Relaxed structures from a DFT study of these cases:
- an O vacancy near the interface of amorphous SiO2 on amorphous InGaZnO4
- an O vacancy with added 2 H near the interface of amorphous SiO2 on amorphous InGaZnO4

They can include metastable forms and reference structures, such as a clean host or a free molecule. Learned potentials proposed many of the starting structures, and made any amorphous part.

A periodic cell (Ga20In20O149Si35Zn20, charge +2), relaxed in r2SCAN:
244
Lattice="11 0 0 0 11 0 0 0 26.3236" pbc="T T T"
Si 9.326 10.109 0.143
O 7.656 10.081 0.2
O 4.666 10.258 0.201
O 6.715 1.907 0.374
Zn 0.481 5.754 0.547
O 1.605 7.414 0.514
O 9.881 0.57 0.636
O 4.611 3.708 0.647
Ga 6.228 0.187 0.717
Zn 8.724 2.157 0.673
O 2.011 2.387 0.738
O 1.897 10.314 0.709
In 5.426 5.798 0.924
O 9.572 5.981 1.018
O 6.713 7.462 1.127
O 10.018 9.014 1.126
In 0.832 0.859 1.612
Zn 2.939 3.708 1.944
In 8.681 7.545 1.933
Ga 0.964 8.682 1.865
O 9.047 3.265 2.195
O 1.085 4.751 2.178
O 6.1 10.922 2.489
Zn 4.579 9.579 2.613
O 4.346 5.563 2.665
O 2.676 8.605 2.786
Ga 10.676 3.709 2.864
O 6.074 2.988 3.146
O 10.947 7.506 3.066
O 0.603 10.287 3.108
O 3.541 0.111 3.282
O 0.459 2.086 3.257
Zn 7.885 2.607 3.559
O 3.382 2.978 3.641
Zn 3.684 7.147 3.632
O 8.214 8.635 3.658
Ga 5.51 4.615 3.775
Zn 0.845 5.96 3.839
Zn 7.43 10.383 3.815
In 5.025 1.379 3.938
O 7.028 5.736 3.908
Ga 2.241 10.095 4.029
O 5.138 8.391 4.135
O 8.606 0.905 4.221
O 10.372 4.625 4.496
In 10.666 0.721 4.684
Zn 6.829 7.533 4.745
In 10.025 8.289 4.785
O 2.442 6.285 4.873
Ga 2.57 2.335 5.113
O 6.207 0.063 5.228
O 1.752 0.706 5.36
In 8.399 5.08 5.38
O 4.846 4.796 5.501
O 7.345 3.253 5.577
O 2.593 9.183 5.595
Zn 5.044 9.51 5.796
O 10.562 9.955 5.815
O 4.26 2.028 5.936
O 8.66 7.09 5.894
Ga 3.138 5.058 6.142
O 0.265 7.114 6.124
In 7.933 1.284 6.304
O 10.147 1.958 6.316
O 1.88 3.672 6.273
Zn 10.88 3.758 6.309
Ga 1.988 7.653 6.412
Ga 5.639 3.576 6.708
O 6.197 8.053 6.724
In 1.973 10.591 7.182
O 9.481 4.877 7.287
O 3.195 6.495 7.329
O 4.248 10.245 7.45
O 6.163 1.89 7.527
Ga 10.046 6.733 7.486
O 8.079 10.563 7.534
Ga 4.5 1.071 7.593
O 6.591 4.999 7.633
Zn 5.306 6.596 7.722
Zn 9.975 9.954 7.666
Ga 7.504 8.795 7.787
O 4.058 4.003 7.952
O 1.727 8.682 8.144
O 2.757 1.342 8.257
Zn 10.418 1.759 8.336
O 9.222 8.203 8.323
O 8.529 2.288 8.386
O 0.336 0.052 8.468
Ga 2.461 3.144 8.473
Ga 7.992 4.103 8.517
O 0.619 3.33 8.751
O 0.418 6.238 8.796
Ga 6.883 1.447 9.226
In 2.361 7 9.333
O 4.503 7.621 9.293
O 6.8 8.977 9.514
In 4.769 9.674 9.512
O 5.079 0.766 9.587
Ga 10.816 4.736 9.639
O 6.676 3.274 9.855
Zn 4.928 4.166 9.904
O 8.976 4.883 9.897
Zn 1.032 9.663 9.892
O 3.169 3.164 10.307
O 7.693 0.631 10.67
O 3.534 5.723 10.687
In 8.37 9.608 10.685
O 2.97 10.118 10.661
In 3.196 1.161 10.824
O 10.358 10.142 10.816
O 6.311 5.767 10.917
Ga 4.954 6.92 10.984
O 1.499 8.041 11.038
O 9.864 2.334 11.258
Ga 8.067 5.671 11.348
O 0.46 4.982 11.38
In 7.84 2.58 11.532
Zn 2.423 4.42 11.604
Ga 10.646 0.739 11.711
O 9.063 7.14 11.759
O 1.338 1.398 11.87
O 4.774 8.408 12.042
In 0.146 6.987 12.2
O 6.013 2.61 12.504
Zn 10.407 3.763 12.515
O 7.598 9.426 12.61
O 8.369 4.362 12.652
In 2.731 8.906 12.69
O 3.729 1.297 12.907
O 9.948 0.023 13.348
O 2.053 6.828 13.363
Ga 5.793 9.22 13.425
O 6 0.114 13.472
Si 5.216 1.549 13.5
O 2.252 4.11 13.486
Zn 8.559 7.995 13.51
Zn 7.961 0.149 13.563
O 10.46 8.366 13.68
O 1.396 10.165 13.748
In 1.906 1.877 13.864
O 10.873 2.633 14.032
Si 10.857 9.873 14.128
O 8.255 2.002 14.19
O 0.068 5.468 14.157
In 6.811 3.639 14.317
Si 1.851 5.491 14.257
O 4.104 9.318 14.389
O 6.776 8.049 14.541
O 6.197 5.466 14.77
O 5.296 2.331 14.887
Si 9.608 2.451 15.004
O 8.645 6.484 15.135
Si 9.884 5.434 15.326
Si 6.975 6.693 15.408
O 9.151 3.981 15.459
O 2.655 5.57 15.652
O 10.314 10 15.663
O 2.102 1.92 15.843
Si 4.121 9.717 15.985
O 5.409 10.667 16.201
O 9.899 1.519 16.271
O 2.782 10.452 16.495
O 7.915 10.876 16.534
O 10.771 5.778 16.57
Si 9.53 10.982 16.686
O 4.387 8.404 16.862
O 4.234 3.788 16.983
O 6.598 6.919 16.957
Si 2.456 0.957 17.064
Si 3.265 5.072 17.101
Si 6.484 0.261 17.239
O 6.266 1.867 17.401
Si 5.237 7.371 17.755
O 3.746 1.432 17.938
Si 4.868 2.587 17.879
O 1.89 4.815 17.941
O 4.194 6.143 17.894
Si 0.402 5.457 17.997
O 1.239 0.932 18.123
O 9.982 10.648 18.188
O 0.425 6.939 18.618
O 10.394 4.443 18.716
O 6.381 10.562 18.7
Si 10.972 0.616 19.046
O 5.761 8.035 19.148
O 5.243 3.185 19.341
O 10.053 1.91 19.375
O 2.545 7.949 19.812
Si 5.822 9.538 19.817
Si 10.251 3.399 19.931
Si 1.079 7.3 20.026
O 4.29 9.849 20.256
O 0.464 10.95 20.415
O 3.057 4.026 20.478
Si 4.645 3.866 20.661
O 0.602 3.38 20.805
O 8.987 3.902 20.819
O 0.15 8.362 20.794
O 5.243 5.361 20.887
O 1.196 5.932 20.86
Si 3.342 8.761 20.97
Si 1.708 4.454 21.223
O 6.646 9.671 21.207
Si 0.681 9.747 21.451
O 4.135 7.657 21.864
O 2.243 9.561 21.852
O 4.929 2.973 21.977
Si 5.056 6.359 22.145
Si 8.755 3.894 22.409
O 6.535 6.883 22.501
Si 6.705 10.319 22.716
O 6.001 0.778 22.789
O 7.441 3.051 22.767
O 1.93 4.491 22.812
O 10.835 10.002 22.779
O 8.958 8.071 22.901
Si 5.996 2.366 23.018
O 8.285 10.611 22.989
O 10.101 3.315 23.078
O 8.615 5.396 23.085
Si 7.935 6.879 23.269
O 4.391 5.473 23.366
Si 9.43 9.561 23.395
O 6.1 9.364 23.861
Si 2.944 4.974 23.95
O 5.556 2.729 24.546
Si 10.567 3.366 24.624
O 2.373 6.295 24.709
O 0.731 2.258 24.816
O 2.973 3.657 24.916
O 7.68 6.945 24.88
O 9.689 9.627 24.984
O 2.867 9.029 25.064
O 2.981 0.862 25.163
O 10.914 4.86 25.189
Si 2.231 2.307 25.445
O 9.154 3.103 25.418
In 6.24 8.424 25.637
In 8.702 5.218 25.671
Si 2.792 7.517 25.688
Si 3.096 10.409 25.919
Si 5.854 3.184 26.069
O 4.357 7.241 26.136
O 6.786 4.538 26.163

A periodic cell (Ga20H2In20O149Si35Zn20, charge +4), relaxed in r2SCAN:
246
Lattice="11 0 0 0 11 0 0 0 26.3236" pbc="T T T"
Si 9.334 10.124 0.142
O 7.662 10.09 0.208
O 4.617 10.259 0.272
O 6.706 1.912 0.352
Zn 0.483 5.755 0.524
O 1.601 7.411 0.511
Zn 8.722 2.148 0.61
O 4.619 3.724 0.643
Ga 6.216 0.19 0.691
O 9.887 0.577 0.659
O 1.98 2.402 0.735
O 1.855 10.315 0.713
In 5.424 5.812 0.91
O 9.577 5.954 1.038
O 6.715 7.47 1.12
O 10.017 9.012 1.117
In 0.831 0.879 1.635
Ga 0.924 8.693 1.825
Zn 2.933 3.744 1.888
In 8.683 7.542 1.904
O 9.079 3.211 2.169
O 1.071 4.756 2.175
Zn 4.493 9.611 2.507
O 6.056 10.954 2.473
O 4.3 5.581 2.631
O 2.622 8.615 2.775
Ga 10.68 3.701 2.856
O 10.916 7.514 3.06
O 0.543 10.3 3.112
O 6.064 2.994 3.162
O 3.463 0.134 3.258
O 0.51 2.111 3.334
Zn 7.863 2.562 3.47
O 3.377 3.029 3.598
Zn 3.639 7.158 3.595
O 8.184 8.626 3.643
Ga 5.433 4.611 3.743
Zn 0.816 5.965 3.798
Zn 7.373 10.362 3.768
In 4.981 1.376 3.878
O 6.961 5.731 3.879
Ga 2.19 10.084 4.011
O 5.09 8.423 4.072
O 8.556 0.887 4.19
O 10.327 4.603 4.496
In 10.601 0.7 4.673
Zn 6.767 7.537 4.666
In 9.989 8.284 4.768
O 2.402 6.271 4.862
Ga 2.463 2.306 4.97
O 6.164 0.068 5.209
O 1.686 0.681 5.343
In 8.362 5.071 5.294
O 4.793 4.818 5.481
O 7.288 3.266 5.637
O 2.544 9.163 5.58
Zn 4.994 9.499 5.737
O 4.179 2.014 5.848
O 10.543 9.935 5.832
O 8.624 7.066 5.879
Ga 3.064 4.994 6.11
O 0.217 7.098 6.12
O 1.776 3.608 6.216
In 7.821 1.24 6.259
O 10.009 1.899 6.337
Zn 10.763 3.695 6.299
Ga 1.951 7.613 6.358
Ga 5.58 3.551 6.626
O 6.145 8.04 6.683
In 1.842 10.542 7.138
O 9.358 4.866 7.296
O 3.141 6.451 7.311
Ga 9.963 6.722 7.442
O 4.227 10.203 7.416
Ga 4.399 1.035 7.459
O 6.049 1.88 7.516
O 7.997 10.545 7.538
Zn 5.213 6.592 7.607
Zn 9.886 9.923 7.65
O 6.409 4.972 7.714
O 3.879 3.917 7.819
Ga 7.428 8.771 7.774
O 1.697 8.654 8.14
O 2.674 1.253 8.185
Zn 10.262 1.68 8.344
Ga 2.273 3.037 8.303
O 9.142 8.174 8.326
O 0.24 0.005 8.493
O 8.404 2.3 8.478
Ga 7.9 4.115 8.451
O 0.46 3.277 8.659
O 0.346 6.205 8.78
Ga 6.731 1.462 9.219
In 2.315 6.946 9.273
O 4.475 7.578 9.284
O 6.74 8.93 9.529
In 4.708 9.662 9.453
O 4.982 0.755 9.594
Zn 4.695 4.003 9.625
Ga 10.761 4.694 9.598
O 6.512 3.337 9.882
O 8.902 4.767 9.936
Zn 0.985 9.6 9.865
O 2.959 3.102 10.178
O 7.616 0.627 10.626
O 3.643 5.579 10.636
In 8.327 9.635 10.639
O 2.943 10.077 10.68
In 3.151 1.131 10.787
O 10.337 10.062 10.869
Ga 4.879 6.916 10.963
O 1.531 7.968 11
O 9.919 2.237 11.305
O 0.425 4.944 11.349
In 7.917 2.583 11.364
Ga 8.25 5.629 11.426
O 6.363 5.833 11.418
Zn 2.39 4.362 11.536
H 6.026 4.931 11.565
O 9.119 7.147 11.738
Ga 10.691 0.634 11.786
O 1.372 1.307 11.956
O 4.763 8.363 12.057
In 0.191 6.97 12.204
O 6.18 2.662 12.504
Zn 10.522 3.659 12.528
O 7.589 9.393 12.618
O 8.441 4.308 12.71
In 2.747 8.905 12.671
O 3.814 1.428 12.836
O 2.084 6.817 13.339
O 6.041 0.146 13.424
Si 5.302 1.607 13.448
O 2.296 4.119 13.437
Ga 5.807 9.219 13.396
O 9.983 10.928 13.406
Zn 8.563 7.968 13.481
Zn 8.001 0.117 13.562
O 10.449 8.267 13.74
O 1.412 10.04 13.802
In 2.019 1.908 13.887
O 10.972 2.584 14.06
O 0.11 5.425 14.163
Si 1.892 5.484 14.237
Si 10.874 9.772 14.197
O 8.393 1.886 14.287
In 7.076 3.512 14.316
O 6.727 7.784 14.394
O 4.181 9.379 14.389
O 5.396 2.395 14.84
Si 9.749 2.365 15.068
O 6.274 5.23 15.236
O 8.641 6.368 15.184
Si 9.952 5.379 15.357
O 9.24 3.908 15.484
Si 7.045 6.696 15.531
O 2.737 5.584 15.61
O 10.324 9.902 15.724
O 2.181 2.1 15.858
H 5.607 4.863 15.882
Si 4.2 9.838 15.976
O 5.534 10.727 16.196
O 10.07 1.444 16.323
O 2.883 10.637 16.426
O 10.837 5.79 16.575
O 8.01 10.895 16.675
Si 9.629 10.93 16.773
O 4.448 3.959 16.909
O 4.384 8.535 16.892
O 6.609 7.081 17.007
Si 2.531 1.108 17.065
Si 3.315 5.142 17.089
Si 6.558 0.326 17.295
O 6.364 1.949 17.389
Si 5.217 7.515 17.805
O 3.823 1.614 17.914
Si 4.991 2.709 17.87
O 1.963 4.804 17.904
O 4.209 6.251 17.863
Si 0.477 5.472 18.01
O 1.336 1.022 18.131
O 10.147 10.614 18.25
O 0.541 6.959 18.602
O 10.464 4.453 18.704
O 6.34 10.674 18.759
Si 0.092 0.656 19.078
O 5.751 8.141 19.192
O 5.324 3.34 19.314
O 10.12 1.92 19.368
Si 10.306 3.412 19.93
O 2.607 7.974 19.873
Si 5.813 9.638 19.889
Si 1.127 7.342 20.043
O 0.626 0.018 20.439
O 3.103 4.122 20.438
O 4.287 9.919 20.351
Si 4.686 3.957 20.658
O 0.664 3.401 20.792
O 9.029 3.922 20.787
O 0.183 8.428 20.759
O 5.284 5.442 20.92
O 1.193 5.965 20.872
Si 3.365 8.796 21.056
Si 1.749 4.495 21.216
O 6.67 9.729 21.252
Si 0.716 9.791 21.469
O 4.948 3.019 21.941
O 4.166 7.702 21.945
O 2.248 9.552 21.944
Si 5.088 6.404 22.205
Si 8.78 3.931 22.378
O 6.557 6.943 22.566
O 7.452 3.108 22.733
O 10.815 10.078 22.748
O 6.002 0.835 22.791
O 1.987 4.501 22.798
Si 6.704 10.379 22.764
O 8.98 8.124 22.895
Si 6.01 2.425 22.998
O 10.121 3.338 23.046
O 8.656 5.436 23.044
O 8.277 10.664 23.058
Si 7.988 6.912 23.271
O 4.428 5.486 23.406
Si 9.439 9.612 23.402
O 6.067 9.445 23.911
Si 2.971 4.979 23.962
O 5.566 2.792 24.523
Si 10.571 3.369 24.595
O 2.379 6.295 24.712
O 0.727 2.257 24.796
O 2.969 3.66 24.928
O 7.753 6.968 24.889
O 9.725 9.657 24.989
O 2.851 9.038 25.07
O 2.975 0.866 25.182
O 10.915 4.858 25.18
Si 2.218 2.31 25.44
O 9.147 3.107 25.372
In 6.266 8.41 25.619
In 8.717 5.215 25.668
Si 2.791 7.522 25.684
Si 3.065 10.412 25.93
Si 5.859 3.205 26.055
O 4.36 7.26 26.133
O 6.8 4.552 26.178

A periodic cell (Ga20H2In20O149Si35Zn20, charge +4), relaxed in r2SCAN:
246
Lattice="11 0 0 0 11 0 0 0 26.3236" pbc="T T T"
Si 9.35 10.123 0.127
O 7.677 10.084 0.208
O 4.627 10.259 0.277
O 6.725 1.907 0.394
Zn 0.493 5.752 0.518
O 1.618 7.405 0.52
Zn 8.741 2.142 0.616
Ga 6.231 0.179 0.704
O 9.901 0.572 0.66
O 1.983 2.397 0.737
O 4.63 3.712 0.657
O 1.867 10.308 0.723
In 5.434 5.807 0.914
O 9.59 5.952 1.042
O 6.729 7.462 1.115
O 10.038 9.005 1.091
In 0.839 0.874 1.643
Ga 0.941 8.693 1.824
Zn 2.943 3.735 1.894
In 8.698 7.549 1.898
O 9.094 3.219 2.168
O 1.087 4.758 2.174
Zn 4.501 9.614 2.525
O 6.061 10.949 2.486
O 4.314 5.585 2.639
O 2.634 8.618 2.788
Ga 10.696 3.705 2.857
O 10.929 7.52 3.059
O 0.549 10.3 3.122
O 6.072 2.997 3.181
O 3.471 0.137 3.279
O 0.517 2.111 3.336
Zn 7.874 2.566 3.459
O 3.383 3.031 3.611
Zn 3.655 7.16 3.607
O 8.198 8.64 3.633
Ga 5.45 4.621 3.752
Zn 0.835 5.973 3.793
Zn 7.384 10.372 3.781
In 4.989 1.381 3.896
O 6.976 5.74 3.872
Ga 2.193 10.086 4.023
O 5.103 8.427 4.091
O 8.561 0.902 4.2
O 10.35 4.611 4.495
In 10.608 0.713 4.684
Zn 6.789 7.547 4.673
In 9.999 8.297 4.764
O 2.412 6.28 4.873
Ga 2.475 2.313 4.988
O 6.177 0.077 5.226
In 8.384 5.081 5.281
O 1.687 0.694 5.363
O 4.811 4.834 5.49
O 2.544 9.173 5.596
O 7.297 3.293 5.658
Zn 5.002 9.511 5.751
O 10.527 9.95 5.835
O 4.183 2.019 5.867
O 8.626 7.079 5.864
Ga 3.084 5.013 6.123
O 0.221 7.115 6.125
O 1.794 3.624 6.235
In 7.827 1.264 6.27
O 10.013 1.922 6.34
Zn 10.778 3.716 6.307
Ga 1.954 7.623 6.373
Ga 5.599 3.582 6.65
O 6.154 8.064 6.7
In 1.865 10.559 7.157
O 9.37 4.889 7.288
O 3.149 6.472 7.326
Ga 9.97 6.738 7.447
O 4.221 10.226 7.426
Ga 4.416 1.056 7.482
O 6.063 1.909 7.53
Zn 5.223 6.62 7.629
O 8.007 10.581 7.574
Zn 9.898 9.944 7.661
O 3.9 3.947 7.826
O 6.412 4.995 7.755
Ga 7.439 8.802 7.784
O 2.687 1.284 8.222
O 1.698 8.67 8.161
Zn 10.27 1.709 8.341
Ga 2.283 3.079 8.297
O 9.149 8.191 8.317
O 0.255 0.035 8.495
O 8.414 2.337 8.495
Ga 7.922 4.152 8.462
O 0.466 3.305 8.66
O 0.363 6.226 8.786
Ga 6.748 1.5 9.238
In 2.321 6.964 9.299
O 4.475 7.6 9.303
O 6.74 8.952 9.536
In 4.711 9.681 9.468
O 4.997 0.77 9.593
Zn 4.713 4.06 9.646
Ga 10.772 4.718 9.613
O 6.509 3.349 9.923
O 8.912 4.853 9.921
Zn 0.979 9.605 9.874
O 2.97 3.149 10.169
O 7.601 0.681 10.68
In 3.105 1.157 10.698
O 3.652 5.611 10.671
In 8.3 9.674 10.658
O 2.935 10.099 10.677
O 10.31 10.088 10.832
Ga 4.884 6.956 10.988
O 1.539 7.995 11.042
O 9.893 2.306 11.29
In 7.888 2.643 11.412
O 0.445 4.959 11.354
Ga 8.277 5.683 11.44
O 6.389 5.905 11.426
Zn 2.412 4.36 11.568
Ga 10.631 0.681 11.697
H 6.035 5.078 11.791
O 9.149 7.192 11.794
O 1.321 1.336 11.864
O 4.781 8.421 12.062
In 0.217 6.963 12.248
O 6.166 2.701 12.63
Zn 10.55 3.677 12.552
O 7.6 9.469 12.629
O 8.467 4.33 12.682
In 2.749 8.938 12.687
O 3.77 1.419 12.775
O 9.969 0.022 13.37
Si 5.232 1.593 13.396
O 2.277 4.069 13.449
O 2.129 6.809 13.369
Ga 5.818 9.233 13.442
O 6.01 0.182 13.504
Zn 8.618 8.065 13.53
Zn 7.987 0.181 13.585
O 10.536 8.38 13.708
O 1.432 10.236 13.8
In 1.898 1.679 13.852
O 10.944 2.579 14.112
O 0.127 5.447 14.135
Si 1.931 5.451 14.241
Si 10.886 9.892 14.17
O 8.293 1.975 14.34
In 7.055 3.676 14.363
O 4.137 9.367 14.392
O 6.815 8.021 14.52
O 5.231 2.411 14.836
O 6.261 5.424 14.807
Si 9.683 2.429 15.097
O 8.706 6.47 15.107
Si 9.964 5.447 15.328
H 4.457 2.623 15.394
Si 7.04 6.684 15.415
O 9.225 3.986 15.48
O 2.759 5.495 15.624
O 10.335 10.007 15.694
O 2.48 1.843 15.762
Si 4.183 9.696 16.012
O 5.453 10.682 16.218
O 9.971 1.509 16.36
O 10.873 5.792 16.549
O 2.845 10.385 16.586
O 7.96 10.882 16.603
O 4.492 8.351 16.814
Si 9.575 10.968 16.759
O 4.277 3.714 16.992
O 6.697 6.907 16.965
Si 2.559 0.92 17.088
Si 3.334 5.047 17.105
Si 6.519 0.253 17.291
O 6.279 1.869 17.41
Si 5.325 7.346 17.76
O 1.955 4.822 17.93
O 4.301 6.095 17.869
O 1.247 1.004 18.008
O 3.795 1.403 18.036
Si 4.909 2.568 17.992
Si 0.462 5.459 18.002
O 10.066 10.619 18.238
O 0.46 6.933 18.626
O 10.454 4.415 18.672
O 6.386 10.569 18.742
Si 0.062 0.636 19.04
O 5.814 8.029 19.148
O 10.114 1.901 19.379
O 5.282 3.218 19.407
Si 10.303 3.401 19.92
O 2.569 7.902 19.855
Si 5.836 9.522 19.853
Si 1.076 7.312 20.052
O 4.297 9.811 20.261
O 0.659 10.988 20.37
O 3.096 4.159 20.474
Si 4.666 3.922 20.719
O 0.662 3.388 20.783
O 9.027 3.911 20.78
O 0.16 8.425 20.758
O 1.128 5.953 20.91
O 5.335 5.38 20.951
Si 3.359 8.732 21.007
Si 1.723 4.495 21.238
O 6.649 9.659 21.241
Si 0.729 9.786 21.437
O 4.163 7.65 21.909
O 2.265 9.529 21.893
O 4.885 2.996 22.018
Si 5.102 6.374 22.208
Si 8.767 3.918 22.369
O 6.557 6.942 22.584
O 7.428 3.104 22.716
O 10.828 10.095 22.715
Si 6.705 10.348 22.735
O 6.009 0.81 22.755
O 1.966 4.49 22.821
O 9 8.114 22.893
Si 6.003 2.393 23.014
O 10.106 3.322 23.044
O 8.653 5.425 23.031
O 8.281 10.645 23.003
Si 8.002 6.905 23.27
O 4.426 5.472 23.412
Si 9.454 9.615 23.373
O 6.081 9.439 23.911
Si 2.97 4.968 23.97
O 5.591 2.731 24.554
Si 10.569 3.364 24.589
O 2.384 6.285 24.723
O 0.732 2.257 24.792
O 2.983 3.649 24.935
O 7.776 6.963 24.89
O 9.732 9.688 24.962
O 2.861 9.032 25.076
O 2.974 0.857 25.185
O 10.912 4.853 25.175
Si 2.221 2.303 25.442
O 9.149 3.099 25.374
In 6.283 8.4 25.614
In 8.724 5.209 25.677
Si 2.805 7.515 25.689
Si 3.076 10.406 25.937
Si 5.873 3.188 26.076
O 4.375 7.252 26.131
O 6.804 4.543 26.177

A periodic cell (Ga20In20O149Si35Zn20, charge +2), relaxed in HSE06:
244
Lattice="11 0 0 0 11 0 0 0 26.3236" pbc="T T T"
Si 9.303 10.108 0.124
O 4.652 10.292 0.135
O 7.637 10.089 0.178
O 6.688 1.913 0.378
Zn 0.454 5.774 0.542
O 1.606 7.423 0.515
O 9.864 0.571 0.595
Zn 8.709 2.161 0.629
O 4.589 3.719 0.633
Ga 6.2 0.185 0.693
O 1.98 2.359 0.701
O 1.909 10.315 0.699
In 5.395 5.809 0.913
O 9.544 6.01 1.014
O 6.705 7.459 1.078
O 9.99 9.031 1.123
In 0.801 0.835 1.574
Zn 2.916 3.651 1.921
In 8.652 7.578 1.895
Ga 0.996 8.68 1.877
O 9.041 3.261 2.163
O 1.065 4.734 2.156
O 6.089 10.904 2.463
O 4.374 5.582 2.671
Zn 4.593 9.567 2.665
Ga 10.666 3.689 2.843
O 2.702 8.605 2.798
O 10.983 7.507 3.06
O 0.622 10.28 3.078
O 0.419 2.052 3.211
O 6.06 2.981 3.169
O 3.565 0.087 3.342
Zn 7.878 2.605 3.526
O 3.355 2.943 3.622
O 8.216 8.633 3.631
Zn 3.688 7.141 3.667
Ga 5.512 4.617 3.779
Zn 0.86 5.938 3.821
Zn 7.442 10.396 3.785
In 5.022 1.379 3.946
O 7.029 5.715 3.916
Ga 2.232 10.094 4.036
O 8.602 0.921 4.21
O 5.152 8.375 4.176
O 10.373 4.598 4.478
In 10.654 0.724 4.67
Zn 6.855 7.52 4.749
In 10.025 8.263 4.753
O 2.436 6.272 4.895
Ga 2.566 2.324 5.113
O 6.227 0.078 5.211
In 8.423 5.065 5.346
O 1.724 0.706 5.356
O 4.829 4.774 5.499
O 7.347 3.267 5.591
O 2.544 9.184 5.604
O 10.514 9.949 5.749
O 8.666 7.065 5.84
Zn 5.095 9.524 5.809
O 4.249 2.015 5.922
O 0.256 7.125 6.127
O 1.865 3.666 6.249
Ga 3.134 5.043 6.175
In 7.923 1.291 6.292
O 10.125 1.947 6.308
Zn 10.871 3.743 6.308
Ga 1.981 7.643 6.416
Ga 5.647 3.587 6.703
O 6.224 8.068 6.753
In 1.967 10.586 7.177
O 9.464 4.885 7.277
O 3.196 6.5 7.34
O 4.249 10.253 7.439
O 6.143 1.901 7.516
Ga 10.043 6.727 7.475
O 8.086 10.581 7.52
Ga 4.481 1.081 7.582
Zn 9.973 9.94 7.607
O 6.55 4.994 7.674
Zn 5.305 6.627 7.729
Ga 7.509 8.828 7.816
O 4.01 3.988 7.935
O 2.738 1.331 8.228
O 1.734 8.684 8.155
Zn 10.395 1.746 8.329
O 9.218 8.197 8.282
O 0.319 0.031 8.441
O 8.506 2.305 8.386
Ga 2.436 3.117 8.486
Ga 7.986 4.117 8.512
O 0.601 3.327 8.749
O 0.422 6.232 8.793
Ga 6.85 1.485 9.217
In 2.361 7.012 9.335
O 4.504 7.645 9.31
O 6.804 9.035 9.533
In 4.755 9.694 9.493
O 5.054 0.779 9.573
Ga 10.817 4.74 9.644
O 6.656 3.291 9.866
Zn 4.901 4.171 9.867
O 8.978 4.869 9.9
Zn 1.014 9.663 9.898
O 3.149 3.141 10.309
O 7.656 0.677 10.655
O 3.551 5.717 10.661
In 8.344 9.703 10.713
O 2.982 10.126 10.67
O 10.342 10.175 10.827
In 3.208 1.155 10.867
O 6.335 5.807 10.931
Ga 4.96 6.927 10.989
O 1.505 8.038 11.049
O 9.862 2.306 11.306
O 0.463 4.978 11.386
Ga 8.081 5.666 11.356
In 7.844 2.596 11.517
Zn 2.428 4.432 11.598
Ga 10.666 0.733 11.777
O 9.098 7.101 11.787
O 1.36 1.38 11.926
O 4.766 8.387 12.078
In 0.162 6.983 12.213
O 6.055 2.593 12.54
Zn 10.402 3.757 12.531
O 7.611 9.441 12.63
O 8.373 4.347 12.653
In 2.742 8.885 12.709
O 3.756 1.318 12.928
O 2.066 6.816 13.366
Ga 5.805 9.206 13.438
O 9.963 10.997 13.393
O 6.014 0.104 13.504
Si 5.244 1.542 13.525
O 2.279 4.116 13.488
Zn 8.569 7.983 13.497
Zn 7.974 0.147 13.656
O 10.465 8.342 13.702
O 1.405 10.106 13.764
In 1.942 1.924 13.889
O 10.894 2.626 14.049
O 8.283 2.01 14.248
O 0.1 5.452 14.18
Si 10.871 9.839 14.159
In 6.836 3.618 14.336
Si 1.867 5.488 14.268
O 4.128 9.312 14.408
O 6.796 8.007 14.522
O 6.237 5.43 14.819
O 5.321 2.324 14.906
Si 9.647 2.45 15.04
O 8.67 6.463 15.146
Si 9.919 5.435 15.35
Si 7.01 6.674 15.419
O 9.216 3.977 15.508
O 2.679 5.561 15.656
O 10.326 9.971 15.693
O 2.112 1.887 15.861
Si 4.149 9.709 16
O 5.434 10.659 16.222
O 9.944 1.497 16.287
O 2.811 10.434 16.512
O 7.935 10.892 16.544
O 10.807 5.83 16.576
Si 9.551 10.969 16.705
O 4.419 8.397 16.871
O 4.22 3.777 17.011
O 6.638 6.932 16.963
Si 2.473 0.931 17.081
Si 3.283 5.084 17.112
Si 6.503 0.265 17.257
O 6.268 1.865 17.425
Si 5.276 7.371 17.757
Si 4.867 2.579 17.898
O 4.239 6.14 17.885
O 3.756 1.418 17.954
O 1.907 4.875 17.959
Si 0.412 5.494 18.009
O 1.263 0.886 18.142
O 9.99 10.638 18.209
O 0.394 6.965 18.645
O 10.409 4.455 18.695
O 6.41 10.56 18.71
Si 10.984 0.609 19.056
O 5.792 8.037 19.15
O 10.082 1.919 19.345
O 5.235 3.177 19.359
O 2.529 7.981 19.803
Si 5.842 9.537 19.819
Si 10.254 3.407 19.904
Si 1.075 7.322 20.039
O 4.308 9.844 20.246
O 0.448 10.964 20.443
O 3.049 4.018 20.495
Si 4.635 3.858 20.674
O 0.59 3.405 20.797
O 8.972 3.883 20.773
O 0.157 8.374 20.824
O 5.233 5.351 20.895
O 1.217 5.949 20.853
Si 3.342 8.774 20.959
Si 1.7 4.466 21.223
O 6.657 9.684 21.207
Si 0.689 9.761 21.47
O 4.116 7.654 21.844
O 2.257 9.587 21.844
O 4.914 2.964 21.986
Si 5.035 6.362 22.138
Si 8.737 3.906 22.361
O 6.506 6.897 22.5
O 7.428 3.067 22.733
Si 6.721 10.332 22.712
O 6.016 0.786 22.798
O 1.902 4.51 22.811
O 10.848 9.997 22.803
O 8.94 8.081 22.876
Si 5.998 2.374 23.016
O 10.077 3.338 23.049
O 8.601 5.415 22.993
O 8.301 10.622 22.975
Si 7.926 6.879 23.23
O 4.36 5.483 23.356
Si 9.428 9.558 23.385
Si 2.923 4.975 23.946
O 6.121 9.374 23.852
O 5.571 2.748 24.542
Si 10.532 3.399 24.593
O 2.361 6.284 24.726
O 0.691 2.291 24.791
O 7.68 6.923 24.841
O 2.953 3.645 24.893
O 2.846 9.026 25.046
O 9.663 9.602 24.976
O 2.923 0.854 25.113
O 10.865 4.886 25.174
Si 2.193 2.301 25.409
O 9.12 3.135 25.385
In 6.243 8.414 25.601
In 8.676 5.231 25.683
Si 2.783 7.522 25.681
Si 3.081 10.415 25.885
Si 5.84 3.194 26.071
O 4.35 7.25 26.117
O 6.766 4.549 26.186
